Within r2SCAN+rVV10, the reaction Si-N + HCl → Si-Cl + H-N of one molecule with one Si-N bond in amorphous-phase Si3N4 (at one 1.65 Å bond picked for a low transition state, with the attacked Si bonded to 4 N, and the leaving N to 3 Si at angles of 118° and 132° to the bond, before the molecule comes) (remark: a learned potential made the glass) is found to have a QTAIM charge of the attacked Si center of 3.07 e and a Bader charge on the leaving N atom of -2.32 e.
the isolated neutral Cr–Kr diatomic system (lowest potential curve found, separated-atom asymptote set to zero) was studied in scalar-relativistic LDA (remark: not checked against measurements), where its interatomic potential energy U(r) at r = 0.6 Å equals 818.2 eV, its interatomic potential energy U(r) at r = 0.7 Å equals 494.3 eV, its interatomic potential energy U(r) at r = 0.8 Å equals 303.8 eV, its interatomic potential energy U(r) at r = 0.9 Å equals 188.1 eV, its interatomic potential energy U(r) at r = 1 Å equals 119.6 eV and its interatomic potential energy U(r) at r = 1.1 Å equals 78.43 eV.
A silicon interstitial defect in ordered In0.75Al0.25As (space group #215) (ordered alloy) was studied in G₀W₀@r2SCAN + r2SCAN+rVV10 relaxation energies (remark: a charge may not be stable; a lower state may be missing; the guest may have taken a host atom's site; spin-orbit coupling matters here, and is left out; an unsure finite-size correction; not converged with the cell's size; not checked against measurements), where its (4+/2+) level relative to the valence band maximum equals 0.15 eV.
A platinum interstitial defect in 4H-SiC (total spin moment of 0 μB in the +2 charge state and 1 μB in the +1 charge state) was studied in HISS (remark: such values missed their lab check), where its E_rel (q = +2, from the q = +1 geometry) equals 0.71 eV, its Huang–Rhys factor in charge state +2, starting from the geometry of charge state +1 equals 23, its effective vibrational quantum ħΩ at charge +2 along the generalized coordinate Q between charge states +2 and +1 equals 28 meV, its E_rel (q = +1, from the q = +2 geometry) equals 0.51 eV, its Huang–Rhys factor in charge state +1, starting from the geometry of charge state +2 equals 18 and its effective vibrational quantum ħΩ at charge +1 along the generalized coordinate Q between charge states +2 and +1 equals 24 meV.
Within B2GP-PLYP-D3(BJ)//ωB97X-D3(BJ), the gas-phase dissociative electron attachment e⁻ + Zn(iPr)2 → Zn(iPr) + iPr⁻ (remark: not checked against measurements) is found to have a 0 K thermochemical threshold energy of 2.82 eV.
Within LAK ΔSCF on r2SCAN geometries, an O atom (neighbours Ga at 1.84 Å (which has 4 O), Ga at 1.88 Å (4 O), In at 2.09 Å (6 O)) in a-InGaZnO4 (cooling rate 3 K/ps) (defect-free quenched configuration #7) (remark: not checked against measurements; a learned potential made the glass) is found to have an O 1s binding energy relative to the average for oxygen in the defect-free film of 0.23 eV.
Within DFT (PBEsol), orthorhombic antipolar ZrO2 (space group No. 61, Pbca) containing calcium on 3.12% of its cation sites and charge-balancing oxygen vacancies on 1.56% of its O sites (Zr31CaO63 SQS supercell, one configuration, matched to the polar phase's (001) plane at +1% biaxial strain, own lowest-energy orientation) (remark: not checked against measurements) is found to have a minimum pseudocubic lattice parameter of 4.995 angstrom, a second-longest pseudocubic lattice parameter of 5.105 angstrom and a largest pseudocubic lattice parameter of 5.312 angstrom.
A C atom (bonded to 2 H and 2 C; C-C 1.53 to 1.54 Å) of intact adsorbed BuPO3H2 on monoclinic HfO2(-111) hydroxylated to 2.3 bridged and 2.3 terminal OH groups/nm² (coverage 0.76 × 10¹⁴ cm⁻²) was studied in PBEsol ΔSCF on r2SCAN+rVV10 geometries (remark: its lab check passed, but had no case like this; at best metastable, as a reacted form is lower), where its carbon 1s ionisation energy referred to the adsorbate-free surface's vacuum level after calibration against a single measured line equals 290.15 eV.